First-principles data

[DFT-r2SCAN] Pd-Au-Sn compound PdAu2Sn4 in C2/m, no. 12, (110) surface plane, 11.7 Å thick film: surface energy = 0.81 J/m²
[MACE-MPA-0 (machine-learned potential)] InBiO4 in Cmmm, (100) surface, 10.2 Å film: surface energy = 0.95 J/m²
[DFT-PBEsol] ordered MgS0.5Te0.5 in I-42d, no. 122, (110) surface plane, 4.3 Å thick film: surface energy = 0.39 J/m²
[vdW-DF-cx] Ni-In compound NiIn3 in P4_2/mnm, no. 136, (100) surface plane, 10.1 Å thick film (remark: doubtful: it includes the strain energy of another functional's geometry): surface energy = 0.93 J/m²